Calculations on Pb at the Hf position (Pb_Hf) in m-HfO2 (N↑ − N↓ equivalent to 1 μB at q = -1 and 0 μB at q = -2) with r2SCAN meta-GGA (remark: one charge is never the lowest (negative U); such energies were too low in their lab check) yield a vertical photoluminescence energy for electron capture at charge -1 of 1.26 eV and a vertical defect-to-conduction-band transition energy, initial charge -2 of 3.13 eV.